## clean MgO(100), band of the antisymmetric C-H stretch of CH3 bonded to Si (4 modes per cell) at the reacting site after the step SiMe3(NMe2) → SiMe3* + NMe2*, 1.4 nm² per periodic cell
HSE06-D3(BJ) results
remark: the product may have lower forms
mean bond length ⟨r⟩ of the stretching bonds: 1.093 Å

## gaseous SiF3(dmae), name: (2-dimethylaminoethoxy)trifluorosilane
binary-encounter-Bethe (BEB) theory on G0W0 levels//ωB97X-D3(BJ) results
remark: not checked against measurements
electron collisional ionisation rate coefficient in a Maxwellian plasma with kT_e = 2 eV: 1.6e-16 m³/s
electron collisional ionisation rate coefficient in a Maxwellian plasma with kT_e = 3 eV: 1.8e-15 m³/s
electron collisional ionisation rate coefficient in a Maxwellian plasma with kT_e = 5 eV: 1.6e-14 m³/s
electron collisional ionisation rate coefficient in a Maxwellian plasma with kT_e = 10 eV: 1e-13 m³/s

## transition state 2 for aqueous-phase rupture of the Si–O bond by H₂O with HF assistance in a Si(OSiH3)3-OH cluster representing SiO2, 3 further explicit waters, etchant at 1 mol/L, associative path; at this point: Si-O breaks
B3LYP-D4/C-PCM results
Si–O distance to the leaving group: 2.210 Å
imag. freq. (abs. value): 80 cm⁻¹

## Si2N2O/Si(001), N vacancy (charge +1; 0.7 Å into the amorphous Si2N2O from the interface; nearest its centre are O at 0.4 Å, Si at 1.6 Å and Si at 2.1 Å) in a stack
PBEsol on HSE06 geometries results
remark: atoms' shifts narrowly missed their lab check; one small model of the interface; atoms move off their sites
defect-induced initial-state N 1s core-level shift for one atom 3.6 Å from the defect center: 0.02 eV
defect-induced initial-state Si 2p core-level shift for one atom 3.6 Å from the defect center: 0.03 eV
defect-induced initial-state O 1s core-level shift for one atom 3.8 Å from the defect center: 0.36 eV
defect-induced initial-state Si 2p core-level shift for one atom 3.9 Å from the defect center: 0.00 eV

## polar orthorhombic (Pca21) Hf0.5Zr0.5O2 with C on 3.12% of the anion sites and compensating vacancies on 3.12% of the O sites, stress-free, one quasi-random Hf16Zr16C2O60 cell, uniform polarization reversal with the polar and spacer layers swapping roles
LDA results
remark: the same calculation in r2SCAN+rVV10 missed its lab check; real films switch at far lower fields
intrinsic E_c from the steepest slope of the path (forward): 8.4 MV/cm
intrinsic coercive field from max. dE/dP along the path, backward switching: 4.1 MV/cm

## amorphous gallium-zinc oxide (1:1 Ga:Zn), Ga atom (bonded to 4 O; 2.98 Å from the defect) at interstitial H (charge -1; as H on metal; nearest metals Zn at 1.6 Å, Ga at 1.8 Å, Zn at 2.4 Å, Ga at 3.0 Å and Zn at 3.1 Å)
r2SCAN results
remark: not checked against measurements; a learned potential made the glass; usually not the lowest form at this charge; without the cell's charged background, about 0.2 eV higher per unit of positive charge; with the core hole its sign may differ
initial-state contribution to the Ga 1s binding energy shift from the average over Ga atoms in the defect-free film: -0.60 eV
Ga 1s binding energy shift in the initial-state approximation, relative to the same atom without the defect: -0.19 eV

## Hf-O bond breaking by H3PO4(aq) in HfO2 modeled as a Hf(OH)F2-OHf(OH)3 cluster, pathway with the entering group first bound to the metal, at 1 M etchant with 3 more explicit waters
PBE0-D3(BJ)/SMD//B3LYP-D4 results
remark: this method missed its lab check; the metal has fewer neighbors than in many solids, so may react far more easily than its film; the metal may hold too few waters; ωB97M-V's barriers on metals are below measured ones; forms with a further bridge, which can be much lower, were left out
overall free-energy barrier ΔG‡ (25 °C, largest climb from the reactants or any earlier minimum, even an off-pathway one): 48.5 kJ mol⁻¹
log10 of the reaction rate per bond in 1/s from the Eyring equation at 25 °C with 1 M etchant: 4.3

## gas-phase abstraction Ru(EtCp)(dmpd) + F → Ru(cyclo[C(CHCH3)CHCHCHCH])(dmpd) + HF, dmpd: 2,4-dimethylpentadienyl
ωB97X-D3(BJ) results
charge on Ru in the first product from Hirshfeld population analysis: 0.34 e
new F–H bond length in the second product: 0.93 Å
MBO(F–H) for the new bond in the second product: 0.97
partial atomic charge of fluorine in the second product (Hirshfeld method): -0.22 e

## O diffusion along the Σ11 (113)[1-10] symmetric tilt grain boundary in fcc Al
r2SCAN results
remark: this method missed its lab check
ΔE for moving the solute from its most stable bulk Al site to the segregation site (negative = downhill): -0.11 eV

## the reaction BH2N(C(CH3)(NCH3))(CH3)* → Me-amd* + BH2* on Ru(10-11), Me-amd: N,N'-dimethylacetamidinate
r2SCAN+rVV10//rev-vdW-DF2 results
remark: the same calculation in rev-vdW-DF2 missed its lab check; a lower, chelated state may have been missed
E_TS − E_IS, with the adsorbed reactant as initial state: 1.16 eV

## initially bare 4H-SiC(11-20) after adsorption of 3.7 HF per nm², 1.07 nm² slab cell
RPBE//r2SCAN+rVV10 results
remark: r2SCAN+rVV10 missed its lab check on level shifts
ΔE_vac vs. the unmodified surface (referenced to the potential deep in the slab): 0.13 eV

## Si0.5Ge0.5(100), with OH on each dimer's Si and H on its Ge, on alternate sides of the row, C atom (in C6H18N3Ti; bonded to 3 H and N; one of 6 alike) of the adsorbed product of the step O-H* + Ti(NMe2)4 → O-Ti(NMe2)3* + HNMe2, coverage 0.82 per nm²
HSE06 ΔSCF on r2SCAN+rVV10 geometries results
remark: not checked against measurements; one random arrangement of the alloy; the product may have lower forms
ΔBE(C 1s) referenced to C with 3 H neighbors and one N neighbor in gaseous Ti(NMe2)4, 8-atom average: -0.72 eV

## amorphous oxide with a metal composition of In:Ga:Zn = 1:1:2, O atom (bonded to 2 In, 1 Ga and 1 Zn; 2.87 Å from the defect) at an O vacancy with one H 2.1 Å away (charge -1; as H on metal; the missing O was bonded to 1 Ga and 3 Zn; the metals nearest to the vacant site are Ga at 1.5 Å, Zn at 1.7 Å, Zn at 1.8 Å, Zn at 2.0 Å and Zn at 3.3 Å)
HSE06 on r2SCAN geometries results
remark: such values missed their lab check; a learned potential made the glass; it may ionize in a larger cell; metals trap two of the electrons, and in HSE06 such forms are almost never as stable as charge +1
¹⁷O quadrupole coupling constant (C_Q): 2.67 MHz

## Nb2N (P-31m), V solute, chemical-potential range limited by precipitation of the pure elements or by vacancies forming spontaneously, without other compounds as competing phases
r2SCAN results
remark: not checked against measurements
Q_int (equilibrium, Nb-rich, from the most stable site): 5.82 eV
Q_int (equilibrium, N-rich, from the most stable site): 7.39 eV

## amorphous oxide with a metal composition of In:Ga:Zn = 3:2:1, Ga atom (bonded to 4 O; 3.15 Å from the defect) at interstitial H (charge -1; as H on metal; nearest metals Zn at 1.8 Å, In at 1.9 Å, Ga at 2.6 Å, Ga at 3.0 Å and In at 3.0 Å)
r2SCAN results
remark: not checked against measurements; a learned potential made the glass; usually not the lowest form at this charge; without the cell's charged background, about 0.2 eV higher per unit of positive charge; with the core hole its sign may differ
initial-state contribution to the Ga 1s binding energy shift from the average over Ga atoms in the defect-free film: -0.10 eV
Ga 1s binding energy shift in the initial-state approximation, relative to the same atom without the defect: -0.01 eV

## W (Pm-3n), beryllium interstitial
RPBE on r2SCAN geometries results
remark: not checked against measurements
E_sol(Be) vs. bulk Be: 3.46 eV

## freestanding Hf0.5Zr0.5O2 membrane with (101) faces and 6 cation layers, derived from the tetragonal P42/nmc polymorph, indexed on a 3.6 × 3.6 × 5.2 Å cell, Hf and Zr in alternate planes, bare, doped with 1 Si for Hf per 45 Å² cell, dopants in the outermost cation layer
r2SCAN+rVV10 results
remark: not checked against measurements; the doped film is only metastable
average change in bond vectors upon doping, cation layer 1 counted from the surface near the dopants: 0.79 Å
average change in bond vectors upon doping, cation layer 2 counted from the surface near the dopants: 0.33 Å
average change in bond vectors upon doping, cation layer 3 counted from the surface near the dopants: 0.14 Å
average change in bond vectors upon doping, cation layer 4 counted from the surface near the dopants: 0.04 Å
average change in bond vectors upon doping, cation layer 5 counted from the surface near the dopants: 0.02 Å
average change in bond vectors upon doping, cation layer 6 counted from the surface near the dopants: 0.03 Å

## Pt2Al3 (P-3m1), O at a vacancy of Pt near Pt on Al's site, replacing one 2d Al atom
RPBE + defect scattering theory results
remark: not checked against measurements
Tr(Δρ_0)/(3c) (c → 0): 37.4 μΩ cm per at.%

## Ge-I, substitutional tantalum dopant
r2SCAN results
d_min(Ta–Ge), q = 0: 2.52 Å
Ta off-site displacement, q = 0: 0.14 Å

## Ni2Si (Pnma), dissolved Os, rich limits set by the pure elements or spontaneous vacancies, ignoring other compounds
PBEsol on r2SCAN geometries results
remark: the same calculation in r2SCAN missed its lab check
equilibrium activation energy for diffusion by the Ni vacancy mechanism, relative to its most stable site (Ni-rich limit): 2.83 eV
equilibrium activation energy for diffusion by the Ni vacancy mechanism, relative to its most stable site (Si-rich limit): 1.89 eV

## amorphous indium-zinc oxide (1:5 In:Zn), O atom (bonded to 1 In and 3 Zn; to 1 In and 4 Zn without the defect; 2.90 Å from the defect) at interstitial H (charge -1; as H on metal; nearest metals Zn at 1.6 Å, Zn at 1.7 Å, Zn at 2.9 Å, Zn at 3.2 Å and Zn at 3.2 Å)
LAK on r2SCAN geometries results
remark: such values missed their lab check; a learned potential made the glass; usually not the lowest form at this charge; includes a lasting rearrangement of the glass
¹⁷O quadrupole coupling constant (C_Q): 1.59 MHz

## NbSi2 (P6222), dissolved Ga, rich limits set by the pure elements or spontaneous vacancies, ignoring other compounds
r2SCAN results
remark: this method missed its lab check
equilibrium activation energy for diffusion by the Si vacancy mechanism, relative to its most stable site (Nb-rich limit): 2.33 eV
equilibrium activation energy for diffusion by the Si vacancy mechanism, relative to its most stable site (Si-rich limit): 3.13 eV

## Si-H bond cleavage in Si(SiH3)3-H (Si cluster model) by aqueous F⁻, extra explicit waters: 2, etchant: 1 M, mechanism: associative
B3LYP-D4/C-PCM results
remark: this method missed its lab check
ΔG at 25 °C from the lower to the upper of the two points defining the ωB97M-V barrier: 114.8 kJ mol⁻¹

## amorphous oxide with a metal composition of In:Ga:Zn = 1:3:6, O atom (bonded to 1 Ga and 3 Zn at 1.94 to 2.22 Å), defect-free, melt-quenched sample 5
HSE06 on r2SCAN geometries results
remark: such values missed their lab check; a learned potential made the glass
¹⁷O quadrupole coupling constant (C_Q): 3.27 MHz